DFT results

Within GGA-PBEsol, K3VBi2O9 (P4/mmm) is found to have an average volume per atom of 13.7 Å³/atom.

Within BLYP, ordered In2.5Ga0.5N2As (P31m) is found to have an enthalpy of formation of 0.04 eV atom⁻¹.

tungsten(IV) sulfide (WS2) (P6_3/mmc) (under biaxial strain of +3% in the (0001) plane) was studied in GW (G0W0 from PBE) (remark: doubtful: the step to a band edge, which was taken from another method's bands, may not hold here), where its theoretical E_gap equals 1.10 eV. Measurements on unstrained WS2 (layer-type, P63/mmc) find a band gap of 1.35 eV.

CrB-type yttrium monosilicide (Cmcm) was studied in PET-MAD-S 1.6 (machine-learned potential), where its enthalpy of formation equals -0.92 eV atom⁻¹. Measurements on it find a formation enthalpy of -135 kJ/mol (298 K).